Simulation summary

1. Hf6InAl (space group P4/mmm): r²SCAN number of 5d electrons per hafnium atom in filled states 3.1, band center ε_5d − E_F of occupied Hf states -1.68 eV, number of 5s electrons per indium atom in filled states 1.0, band center ε_5s − E_F of occupied In states -6.61 eV, number of 5p electrons per indium atom in filled states 2.4, band center ε_5p − E_F of occupied In states -2.77 eV
2. YbAgO2 (space group R-3m): r²SCAN number of 4d electrons per silver atom in filled states 9.7, Ag 4d-band center vs. VBM (occupied states) -3.04 eV, number of 5d electrons per ytterbium atom in filled states 1.3, Yb 5d-band center vs. VBM (occupied states) -3.41 eV, number of 4f electrons per ytterbium atom in filled states 13.1, Yb 4f-band center vs. VBM (occupied states) -1.56 eV
3. Y-Pd-Zn compound Y7Pd2Zn (space group P4/mbm, No. 127): r²SCAN number of 4d electrons per yttrium atom in filled states 2.1, band center ε_4d − E_F of occupied Y states -1.31 eV, number of 4d electrons per palladium atom in filled states 9.3, band center ε_4d − E_F of occupied Pd states -3.60 eV, number of 3d electrons per zinc atom in filled states 9.9, band center ε_3d − E_F of occupied Zn states -7.04 eV
4. sodium lithium zinc chloride (Na2LiZnCl5) (space group Cmc21, No. 36): r²SCAN number of 3d electrons per zinc atom in filled states 10, Zn 3d-band center vs. VBM (occupied states) -5.18 eV, number of 3p electrons per chlorine atom in filled states 5.7, Cl 3p-band center vs. VBM (occupied states) -1.27 eV
5. Ca-Au-In compound Ca4Au10In3 (space group Cmce, No. 64): r²SCAN number of 5d electrons per gold atom in filled states 9.8, band center ε_5d − E_F of occupied Au states -4.61 eV, number of 5s electrons per indium atom in filled states 1.5, band center ε_5s − E_F of occupied In states -5.74 eV, number of 5p electrons per indium atom in filled states 2.6, band center ε_5p − E_F of occupied In states -3.27 eV
6. Cs2Pd(CO3)2 (space group C2/m, No. 12): r²SCAN number of 2p electrons per oxygen atom in filled states 4.8, O 2p-band center vs. VBM (occupied states) -3.98 eV
7. barium samarium iron oxide (BaSmFe2O5) (space group P4/mmm, No. 123): r²SCAN+U number of 5p electrons per barium atom in filled states 5.9, Ba 5p-band center vs. VBM (occupied states) -12.78 eV, number of 5d electrons per samarium atom in filled states 1.3, Sm 5d-band center vs. VBM (occupied states) -4.62 eV, number of 3d electrons per iron atom in filled states 5.9, Fe 3d-band center vs. VBM (occupied states) -6.08 eV
8. Zr10IrSb5 (space group I422): r²SCAN number of 5p electrons per antimony atom in filled states 3.6, band center ε_5p − E_F of occupied Sb states -3.76 eV
9. Co2ZrGe4O12 (space group P4/nbm, No. 125): r²SCAN+U number of 3d electrons per cobalt atom in filled states 7.2, Co 3d-band center vs. VBM (occupied states) -2.52 eV, number of 4d electrons per zirconium atom in filled states 1.7, Zr 4d-band center vs. VBM (occupied states) -4.20 eV, number of 4s electrons per germanium atom in filled states 0.5, Ge 4s-band center vs. VBM (occupied states) -8.16 eV
10. potassium zirconium fluoride (KZrF5) (space group P-1, No. 2): r²SCAN number of 3p electrons per potassium atom in filled states 6.0, K 3p-band center vs. VBM (occupied states) -9.03 eV, number of 4d electrons per zirconium atom in filled states 1.5, Zr 4d-band center vs. VBM (occupied states) -2.84 eV, number of 2p electrons per fluorine atom in filled states 5.6, F 2p-band center vs. VBM (occupied states) -1.53 eV
11. Gd2GeMoO8 (space group I-4, No. 82): r²SCAN number of 5d electrons per gadolinium atom in filled states 1.1, Gd 5d-band center vs. VBM (occupied states) -3.00 eV, number of 4f electrons per gadolinium atom in filled states 7.1, Gd 4f-band center vs. VBM (occupied states) -2.26 eV, number of 4s electrons per germanium atom in filled states 0.6, Ge 4s-band center vs. VBM (occupied states) -6.25 eV
12. Ba2CeThO6 (space group P21/c): r²SCAN number of 6d electrons per thorium atom in filled states 1.5, Th 6d-band center vs. VBM (occupied states) -2.25 eV, number of 5f electrons per thorium atom in filled states 0.7, Th 5f-band center vs. VBM (occupied states) -1.20 eV, number of 2p electrons per oxygen atom in filled states 4.9, O 2p-band center vs. VBM (occupied states) -1.45 eV
13. Mg30ZnTiO32 (space group P4/mmm): r²SCAN+U number of 3d electrons per zinc atom in filled states 9.9, Zn 3d-band center vs. VBM (occupied states) -7.95 eV, number of 3d electrons per titanium atom in filled states 2.6, Ti 3d-band center vs. VBM (occupied states) -1.81 eV, number of 2p electrons per oxygen atom in filled states 5.5, O 2p-band center vs. VBM (occupied states) -5.81 eV
14. Rb2NbOF5 (space group I4mm, No. 107): r²SCAN number of 4p electrons per rubidium atom in filled states 6.0, Rb 4p-band center vs. VBM (occupied states) -7.44 eV, number of 4d electrons per niobium atom in filled states 2.4, Nb 4d-band center vs. VBM (occupied states) -3.06 eV, number of 2p electrons per oxygen atom in filled states 4.8, O 2p-band center vs. VBM (occupied states) -0.39 eV
15. Hf4NiIr3 (space group I4/mmm): r²SCAN number of 5d electrons per hafnium atom in filled states 3.0, band center ε_5d − E_F of occupied Hf states -3.41 eV, number of 3d electrons per nickel atom in filled states 8.9, band center ε_3d − E_F of occupied Ni states -2.03 eV, number of 5d electrons per iridium atom in filled states 7.9, band center ε_5d − E_F of occupied Ir states -3.63 eV
16. calcium manganese copper carbide (CaMnCuC) (space group P4/nmm, No. 129): r²SCAN number of 3d electrons per manganese atom in filled states 5.8, band center ε_3d − E_F of occupied Mn states -2.95 eV, number of 3d electrons per copper atom in filled states 9.8, band center ε_3d − E_F of occupied Cu states -2.98 eV, number of 2p electrons per carbon atom in filled states 3.6, band center ε_2p − E_F of occupied C states -4.08 eV